Relaxed structures from a DFT study of C on In's site at the P core of the 90° Shockley partial in InP (F-43m)

They can include metastable forms and reference structures, such as a clean host or a free molecule. Learned potentials proposed many of the starting structures, and made any amorphous part.

The defect in the dipole's cell (CIn287P288, charge -2, net moment 1 μB), relaxed in r2SCAN:
576
Lattice="20.4103 -20.5032 0.021 22.9027 20.5032 -0.0398 0 0 16.707" pbc="T T T"
P 25.872 -10.651 0.011
In 21.09 -9.826 0.008
In 28.277 -9.812 0.014
P 21.141 -7.267 0.015
P 28.293 -7.265 0.036
In 8.951 -6.371 0.006
In 16.336 -6.402 0.001
In 23.554 -6.401 0.018
P 8.85 -3.814 0.008
P 16.488 -3.847 0.001
P 23.671 -3.844 0.035
In 18.938 -2.99 0.012
P 19.361 -0.455 0.006
P 26.521 -0.431 0.008
In 8.182 0.409 0.033
In 21.768 0.436 -0.002
P 29.352 2.949 -0.002
P 22.074 2.986 0.004
P 15.001 3.107 -0.01
In 17.377 3.904 0.005
In 24.496 3.856 0.006
P 31.882 6.299 0.011
P 17.44 6.448 0.002
P 24.601 6.416 -0.003
In 12.658 7.257 -0.016
In 19.833 7.283 -0.005
In 27.025 7.26 -0.001
P 12.647 9.795 0.002
P 19.839 9.833 -0.014
P 27.053 9.825 -0.017
In 15.015 10.706 -0.014
In 22.233 10.696 -0.024
In 29.477 10.672 -0.01
P 29.441 13.24 -0.032
P 14.94 13.27 -0.02
In 30.686 -6.409 0.071
P 30.73 -3.862 0.093
In 26.07 -2.955 0.053
P 3.524 -0.439 0.055
In 31.847 3.693 0.061
In 14.546 0.594 0.206
In 33.149 -3.101 0.271
P 33.921 -0.635 0.905
In 12.053 0.599 1.467
P 35.998 -0.639 1.73
P 12.757 -3.721 1.931
In 12.675 -6.302 2.028
In 36.494 -3.156 2.04
In 40.84 0.439 2.01
P 11.422 3.042 2.018
In 6.751 3.897 2.032
In 9.064 7.284 2.04
P 18.559 13.228 2.032
P 25.808 13.26 2.048
In 20.946 14.094 2.034
P 20.776 16.647 1.973
In 23.175 17.505 2.002
P 22.835 20.056 2.027
P 17.613 -17.512 2.063
In 20.021 -16.652 2.079
P 19.907 -14.096 2.086
P 27.08 -14.06 2.073
In 15.02 -13.276 2.087
In 22.313 -13.242 2.092
P 15.035 -10.693 2.087
P 22.284 -10.685 2.096
P 29.446 -10.681 2.096
In 31.856 -9.894 2.104
In 10.215 -9.776 2.101
In 17.462 -9.83 2.095
In 24.685 -9.819 2.103
P 31.838 -7.363 2.122
P 17.519 -7.262 2.106
P 24.717 -7.266 2.111
P 10.232 -7.184 2.093
In 19.948 -6.409 2.107
In 27.117 -6.414 2.12
P 27.207 -3.861 2.135
P 5.215 -3.817 2.087
P 20.091 -3.848 2.123
In 22.515 -2.97 2.126
In 7.639 -2.914 2.132
In 15.289 -2.931 2.071
P 30.001 -0.49 2.066
P 15.906 -0.442 2.128
P 22.894 -0.428 2.112
In 4.777 0.43 2.121
In 18.282 0.421 2.125
In 25.322 0.451 2.076
P 4.388 2.977 2.065
P 18.508 2.98 2.091
P 25.696 2.996 2.098
In 35.525 3.702 2.057
In 20.904 3.848 2.099
In 28.159 3.823 2.099
In 13.786 3.944 2.055
P 35.501 6.307 2.053
P 21.007 6.407 2.085
P 28.238 6.394 2.089
P 13.839 6.477 2.091
In 30.684 7.209 2.104
In 16.237 7.29 2.077
In 23.408 7.277 2.086
P 16.223 9.84 2.067
P 23.435 9.838 2.067
P 30.708 9.802 2.077
In 18.62 10.676 2.064
In 25.846 10.697 2.069
In 28.225 14.124 2.057
In 34.22 -6.533 2.182
In 29.605 -3.03 2.176
P 7.233 -0.375 2.25
P 33.018 2.868 2.228
P 34.15 -4.007 2.389
In 32.329 0.395 2.639
P 12.316 -0.417 3.859
In 37.091 0.419 3.949
P 39.576 -0.44 4.033
P 37.703 -3.913 4.135
In 11.643 -2.884 4.088
In 1.13 0.431 4.132
In 28.831 0.424 4.111
P 14.92 2.974 4.13
P 36.848 2.966 4.122
P 7.871 3.105 4.144
In 39.281 3.833 4.108
In 10.262 3.941 4.118
P 10.254 6.481 4.13
P 19.82 9.809 4.146
In 22.215 10.682 4.15
P 22.164 13.24 4.121
P 29.507 13.311 4.14
In 17.391 14.04 4.147
In 24.566 14.095 4.129
P 24.412 16.651 4.099
In 19.632 17.521 4.086
P 21.223 -17.519 4.165
In 23.622 -16.66 4.177
P 16.275 -14.106 4.168
P 23.505 -14.105 4.18
In 18.693 -13.248 4.175
In 25.9 -13.248 4.18
P 11.422 -10.682 4.184
P 18.679 -10.687 4.179
P 25.855 -10.697 4.189
In 28.252 -9.865 4.19
In 13.835 -9.771 4.168
In 21.093 -9.829 4.186
P 21.145 -7.271 4.193
P 28.251 -7.327 4.204
P 13.866 -7.184 4.152
In 30.668 -6.59 4.223
In 16.319 -6.367 4.193
In 23.552 -6.399 4.201
In 9.028 -6.239 4.182
P 30.629 -4.071 4.235
P 16.44 -3.803 4.208
P 23.691 -3.844 4.211
P 9.061 -3.631 4.191
In 3.918 -2.994 4.159
In 18.913 -2.968 4.216
In 26.098 -2.978 4.229
P 3.535 -0.448 4.165
P 26.436 -0.432 4.189
In 14.714 0.401 4.203
In 21.773 0.437 4.233
P 22.084 2.989 4.19
P 29.353 2.951 4.211
In 17.309 3.837 4.165
In 24.505 3.859 4.188
P 31.879 6.346 4.228
P 17.402 6.397 4.164
P 24.614 6.424 4.174
In 34.308 7.228 4.151
In 12.651 7.291 4.18
In 19.8 7.253 4.165
In 27.037 7.281 4.173
P 12.64 9.826 4.188
P 27.078 9.853 4.156
In 15.052 10.609 4.191
In 29.504 10.725 4.155
P 15.029 13.14 4.212
P 19.345 -0.432 4.267
In 31.855 3.76 4.322
In 8.355 0.587 4.382
In 32.923 -3.123 4.476
P 32.253 -0.638 5.122
In 10.84 0.589 5.656
P 30.198 -0.624 6.01
P 36.142 -0.511 6.082
In 40.825 0.433 6.12
P 17.6 -17.516 6.24
P 5.188 -3.845 6.243
In 36.514 -3.06 6.217
P 11.426 3.039 6.184
In 13.817 3.861 6.234
P 35.559 6.401 6.24
In 9.066 7.284 6.233
P 23.425 9.836 6.242
In 18.634 10.642 6.243
In 25.84 10.686 6.242
P 18.604 13.188 6.217
P 25.793 13.248 6.222
In 20.972 14.096 6.214
In 28.211 14.103 6.222
P 20.831 16.653 6.183
In 23.215 17.522 6.198
P 22.857 20.074 6.178
In 20.014 -16.661 6.254
P 19.905 -14.101 6.265
P 27.081 -14.063 6.282
In 15.07 -13.225 6.26
In 22.313 -13.246 6.271
P 15.059 -10.654 6.252
P 22.285 -10.687 6.276
P 29.453 -10.676 6.278
In 31.86 -9.869 6.306
In 10.218 -9.766 6.27
In 17.487 -9.812 6.268
In 24.684 -9.819 6.276
P 17.545 -7.25 6.267
P 24.723 -7.267 6.289
P 31.852 -7.336 6.33
P 10.231 -7.177 6.269
In 34.252 -6.537 6.32
In 19.973 -6.398 6.286
In 27.129 -6.435 6.301
In 12.673 -6.299 6.262
P 27.215 -3.885 6.325
P 20.141 -3.843 6.291
P 12.74 -3.714 6.272
In 29.617 -3.119 6.331
In 22.58 -2.975 6.325
In 7.602 -2.923 6.255
In 15.249 -2.911 6.313
P 6.986 -0.433 6.315
P 22.965 -0.433 6.305
In 4.617 0.424 6.29
In 18.11 0.44 6.335
In 25.383 0.453 6.319
P 4.377 2.984 6.253
P 18.476 2.987 6.266
P 25.697 3.003 6.284
In 20.885 3.848 6.267
In 28.144 3.847 6.282
In 35.636 3.832 6.258
In 6.751 3.89 6.259
P 13.83 6.416 6.253
P 20.993 6.409 6.258
P 28.235 6.414 6.268
In 16.23 7.237 6.264
In 23.399 7.275 6.256
In 30.668 7.265 6.296
P 16.245 9.779 6.273
P 30.701 9.843 6.254
P 34.21 -4.006 6.436
P 15.651 -0.373 6.431
P 33.224 2.928 6.407
In 33.861 0.44 6.803
P 10.569 -0.434 8.034
In 37.367 0.394 8.123
P 39.76 -0.452 8.249
P 21.215 -17.517 8.347
In 13.847 -9.797 8.347
P 13.9 -7.225 8.327
P 37.705 -3.944 8.287
In 3.954 -2.978 8.345
In 11.264 -2.903 8.262
P 26.691 -0.424 8.325
In 1.103 0.429 8.345
In 29.205 0.417 8.303
P 36.88 2.933 8.326
P 7.928 2.986 8.326
P 29.416 2.973 8.339
P 14.998 3.108 8.346
In 39.284 3.849 8.305
In 10.288 3.901 8.284
P 10.25 6.449 8.316
In 12.651 7.263 8.341
In 34.307 7.254 8.332
P 19.836 9.836 8.344
P 27.05 9.829 8.338
In 22.23 10.7 8.333
In 29.473 10.682 8.348
P 29.436 13.248 8.324
P 22.175 13.257 8.316
In 17.4 14.02 8.296
In 24.579 14.108 8.314
P 24.445 16.665 8.294
In 19.631 17.493 8.284
In 23.611 -16.653 8.358
P 16.287 -14.089 8.351
P 23.514 -14.092 8.36
In 18.704 -13.233 8.357
In 25.897 -13.19 8.355
P 11.421 -10.661 8.363
P 18.69 -10.669 8.361
P 25.883 -10.642 8.364
In 21.107 -9.811 8.368
In 28.288 -9.8 8.365
P 28.324 -7.252 8.386
P 21.171 -7.25 8.377
In 8.948 -6.368 8.361
In 16.343 -6.391 8.357
In 23.588 -6.38 8.391
In 30.728 -6.408 8.42
P 30.844 -3.858 8.43
P 8.844 -3.811 8.361
P 16.493 -3.837 8.357
P 23.787 -3.823 8.412
In 18.942 -2.979 8.372
P 3.53 -0.438 8.415
P 19.368 -0.443 8.365
In 8.178 0.409 8.389
In 21.778 0.446 8.368
P 22.071 2.997 8.359
In 17.373 3.908 8.362
In 24.493 3.867 8.364
P 17.436 6.45 8.363
P 24.598 6.426 8.351
P 31.889 6.359 8.372
In 19.828 7.287 8.351
In 27.025 7.264 8.358
P 12.644 9.802 8.363
In 15.049 10.61 8.364
P 15.033 13.138 8.371
In 26.234 -2.96 8.468
In 31.905 3.764 8.473
In 14.539 0.596 8.563
In 33.3 -3.186 8.668
P 33.97 -0.66 9.174
In 12.049 0.598 9.823
P 36.039 -0.7 10.008
P 12.753 -3.718 10.284
P 17.622 -17.505 10.425
In 20.029 -16.644 10.438
P 19.92 -14.086 10.444
P 27.088 -14.045 10.428
In 15.033 -13.261 10.439
In 22.327 -13.227 10.449
P 15.046 -10.679 10.44
In 17.472 -9.818 10.449
P 10.231 -7.178 10.448
In 12.673 -6.298 10.382
P 5.214 -3.815 10.448
In 36.413 -3.259 10.372
In 15.283 -2.927 10.422
P 22.969 -0.419 10.444
In 25.428 0.445 10.403
In 40.834 0.444 10.377
P 4.391 2.985 10.421
P 11.42 3.042 10.374
P 18.505 2.987 10.449
P 25.714 2.998 10.436
In 35.513 3.729 10.405
In 6.753 3.909 10.388
In 13.783 3.945 10.41
P 35.519 6.332 10.402
P 21.003 6.416 10.442
P 28.248 6.384 10.436
P 13.838 6.477 10.445
In 9.068 7.307 10.398
In 23.406 7.282 10.442
P 23.433 9.843 10.425
P 30.707 9.814 10.436
In 18.626 10.672 10.433
In 25.845 10.699 10.426
P 18.57 13.219 10.421
P 25.806 13.262 10.408
In 20.952 14.091 10.406
In 28.224 14.126 10.417
P 20.822 16.647 10.384
In 23.207 17.513 10.384
P 22.835 20.062 10.387
P 22.311 -10.667 10.453
P 29.46 -10.653 10.45
In 10.216 -9.769 10.46
In 24.715 -9.793 10.462
In 31.865 -9.844 10.466
P 17.532 -7.25 10.459
P 31.892 -7.314 10.482
P 24.782 -7.237 10.473
In 19.961 -6.396 10.46
In 27.191 -6.37 10.487
In 34.284 -6.438 10.46
P 20.119 -3.835 10.468
P 27.456 -3.826 10.546
In 22.551 -2.96 10.461
In 7.638 -2.913 10.489
P 30.194 -0.461 10.46
P 15.904 -0.439 10.481
In 4.778 0.436 10.481
In 18.277 0.43 10.478
In 28.181 3.806 10.45
In 20.9 3.858 10.453
In 30.687 7.224 10.471
In 16.242 7.276 10.454
P 16.236 9.817 10.469
In 29.938 -2.994 10.644
P 7.232 -0.374 10.608
P 33.076 2.814 10.557
P 34.09 -3.995 10.873
In 32.605 0.224 11.182
P 12.316 -0.418 12.214
In 37.014 0.405 12.239
In 11.642 -2.884 12.444
P 39.53 -0.432 12.379
In 19.588 17.532 12.45
P 21.232 -17.508 12.524
In 23.632 -16.641 12.533
P 16.273 -14.111 12.522
P 23.527 -14.082 12.535
In 18.691 -13.248 12.529
In 25.923 -13.206 12.533
P 11.421 -10.691 12.538
P 18.684 -10.685 12.532
P 25.91 -10.644 12.544
In 13.833 -9.775 12.52
In 21.099 -9.825 12.537
In 28.312 -9.768 12.542
P 21.16 -7.265 12.541
P 13.864 -7.187 12.503
In 16.316 -6.367 12.542
In 23.57 -6.39 12.544
In 9.029 -6.24 12.539
P 37.665 -3.909 12.49
P 23.724 -3.836 12.541
P 9.062 -3.632 12.547
In 3.924 -2.989 12.526
In 18.909 -2.965 12.547
In 26.14 -2.969 12.54
P 3.53 -0.444 12.521
P 26.507 -0.428 12.531
In 1.124 0.439 12.494
In 28.95 0.376 12.523
P 14.921 2.974 12.483
P 22.089 2.99 12.533
P 36.835 2.958 12.46
P 7.872 3.11 12.497
In 17.309 3.837 12.528
In 39.265 3.826 12.463
In 10.263 3.948 12.472
In 24.513 3.854 12.529
P 17.404 6.396 12.54
P 24.618 6.42 12.521
P 10.256 6.489 12.484
In 34.305 7.216 12.501
In 12.653 7.3 12.531
In 19.801 7.255 12.529
In 27.043 7.273 12.519
P 12.64 9.834 12.539
P 19.822 9.81 12.518
P 27.08 9.847 12.507
In 22.217 10.681 12.513
In 29.505 10.723 12.516
P 22.165 13.238 12.493
P 29.508 13.31 12.498
In 17.36 14.05 12.517
In 24.566 14.096 12.493
P 24.421 16.652 12.479
P 28.389 -7.206 12.566
In 30.833 -6.412 12.605
P 16.437 -3.802 12.552
P 19.36 -0.432 12.604
In 14.713 0.401 12.557
In 21.794 0.437 12.55
P 29.361 2.933 12.558
In 31.865 3.709 12.615
P 31.885 6.313 12.573
In 15.038 10.66 12.56
P 14.986 13.189 12.566
In 8.357 0.592 12.736
P 31.083 -3.838 12.85
C 32.523 -2.972 13.588
P 32.296 -1.238 13.608
In 10.841 0.592 14.009
In 36.264 -3.025 14.423
P 36.128 -0.47 14.443
P 30.168 -0.601 14.531
In 40.783 0.426 14.468
P 11.429 3.041 14.535
P 20.797 16.657 14.541
P 22.827 20.078 14.529
P 17.59 -17.519 14.595
In 20.007 -16.664 14.608
P 19.903 -14.103 14.618
P 27.081 -14.057 14.635
In 15.041 -13.258 14.608
In 22.311 -13.247 14.622
P 15.044 -10.68 14.603
P 22.287 -10.688 14.627
P 29.449 -10.668 14.632
In 10.216 -9.779 14.623
In 17.471 -9.827 14.617
In 24.688 -9.82 14.623
P 17.532 -7.264 14.615
P 24.728 -7.27 14.635
P 10.231 -7.187 14.623
In 19.96 -6.407 14.625
In 27.134 -6.434 14.64
In 34.143 -6.375 14.602
In 12.672 -6.305 14.615
P 20.116 -3.851 14.623
P 5.194 -3.846 14.602
P 33.803 -3.78 14.591
P 12.742 -3.719 14.625
In 22.546 -2.976 14.629
In 7.606 -2.922 14.612
P 22.949 -0.438 14.635
In 4.618 0.427 14.643
In 25.366 0.448 14.627
P 4.38 2.987 14.606
P 18.483 2.978 14.62
P 25.694 2.998 14.627
In 35.571 3.75 14.592
In 20.893 3.839 14.616
In 28.145 3.839 14.62
In 6.752 3.896 14.612
In 13.82 3.862 14.586
P 35.532 6.338 14.588
P 13.833 6.418 14.601
P 21 6.4 14.613
P 28.234 6.407 14.617
In 30.674 7.234 14.638
In 9.063 7.291 14.582
In 16.224 7.263 14.626
In 23.406 7.265 14.607
P 16.231 9.812 14.638
P 23.432 9.827 14.597
P 30.704 9.819 14.608
In 18.626 10.657 14.605
In 25.844 10.68 14.594
P 18.577 13.203 14.589
P 25.798 13.242 14.577
In 20.951 14.099 14.572
In 28.214 14.102 14.579
In 23.186 17.526 14.559
In 31.856 -9.881 14.657
P 31.829 -7.353 14.716
P 27.156 -3.891 14.673
In 29.521 -3.061 14.699
In 15.251 -2.915 14.663
P 6.987 -0.432 14.668
In 18.119 0.432 14.676
P 33.164 2.777 14.721
P 15.657 -0.377 14.78
In 33.767 0.258 15.106
P 10.572 -0.435 16.386
P 37.523 -3.906 16.546
In 37.331 0.388 16.501
In 39.919 -3.02 16.613
In 11.27 -2.905 16.615
P 39.723 -0.456 16.61
In 29 0.394 16.611
In 10.291 3.903 16.634
In 17.346 14.06 16.647
P 24.439 16.662 16.639
P 21.212 -17.521 16.697
In 23.608 -16.658 16.71
P 16.27 -14.1 16.702
P 23.508 -14.098 16.712
In 18.69 -13.245 16.707
In 25.892 -13.197 16.709
P 11.413 -10.691 16.715
P 18.674 -10.682 16.711
In 13.837 -9.815 16.697
P 13.894 -7.24 16.679
In 3.949 -2.978 16.696
In 1.095 0.425 16.688
P 36.855 2.923 16.672
P 7.931 2.986 16.677
In 39.265 3.84 16.654
P 10.254 6.45 16.662
In 34.295 7.217 16.676
P 22.173 13.253 16.66
In 24.577 14.105 16.662
